Computed values

HSE12s+SOC predicts that intermetallic Sr2Ir (space group #12) has a calculated VBM–CBM gap of 0.00 eV. HSE12s gives lead tin magnesium selenide (Pb2SnMg2Se5) (space group #107) a calculated VBM–CBM gap of 0.94 eV. HSE06 hybrid DFT predicts that GeSiC (space group #119) (+3% biaxial strain in the (001) plane, other dimensions held) has a calculated VBM–CBM gap of 0.46 eV. HSE06 hybrid DFT predicts that Cu2HgZrS2Te2 (space group #5) (-2.25% uniaxial strain along [001], other dimensions held) has a calculated VBM–CBM gap of 1.03 eV. HSE06 hybrid DFT predicts that intermetallic CrAu3 (space group #221) has a calculated VBM–CBM gap of 0.00 eV. DD-RSH-CAM gives lithium zinc oxide (Li10Zn4O9) (space group #137) (+0.5% biaxial strain in the (001) plane) a calculated VBM–CBM gap of 6.13 eV. HSE06 hybrid DFT predicts that PbMg4S3Se2 (space group #107) (on the lattice of PbCd4S3Se2) has a calculated VBM–CBM gap of 1.03 eV. HSE06 hybrid DFT predicts that K2MgZrSe3S (space group #6) has a calculated VBM–CBM gap of 1.79 eV. HSE06@PBE predicts that AlB2N3 (space group #8) (at 1.5 GPa) has a calculated VBM–CBM gap of 3.66 eV. DFT-LDA gives sodium copper oxide (Na2Cu3O4) (space group #71) a calculated VBM–CBM gap of 0.00 eV. r2SCANh predicts that BaSiOSe2 (space group #19) (on the lattice of SrSiOSe2) has a calculated VBM–CBM gap of 3.90 eV. HISS+SOC predicts that Sr4AuZn3 (space group Pmm2) (-2% biaxial strain in the (001) plane) has a calculated VBM–CBM gap of 0.00 eV. HSE06 hybrid DFT gives PdIn (space group Pm-3m) (+1.5% biaxial strain in the (111) plane) a calculated VBM–CBM gap of 0.00 eV. Experimentally, unstrained PdIn (B2, Pm-3m) has a band gap of 0 eV (a metal, no gap). r2SCAN+D3(BJ) gives C36H30S6 (space group P-1) a calculated VBM–CBM gap of 1.23 eV. rSCAN predicts that PbSi5C3Ge3 (space group #156) has a calculated VBM–CBM gap of 0.00 eV. GGA-PBEsol gives iridium antimonide (Ir7Sb) (space group #225) (on the lattice of Pt7Sb) a calculated VBM–CBM gap of 0.00 eV.